Crystal	Space group	Case	Method	Remark	Result
CuNiMnIn	P4/mmm	2 + 2 superlattice	PET-OMat-S (machine-learned potential)	-	shear modulus (Hill average) 28.48 GPa; Young's modulus (Hill average) 79.08 GPa; Poisson's ratio (Hill average) 0.388; longitudinal speed of sound in a polycrystal 4.285 km/s; transverse speed of sound in a polycrystal 1.831 km/s; elastic Debye temperature 254.0 K
TaSiC₂	P6₃mc	-	SCAN	doubtful: it includes the strain energy of another functional's geometry	formation energy 0.04 eV/atom
SbGaSe2Te	-	sheet, two layers, turned 180°, Se over Se	MS2	doubtful	work function 4.27 eV
SbAsS₂I₂	P2₁/m	(4+4) SL	rev-vdW-DF2	-	volume 28.5 Å³/atom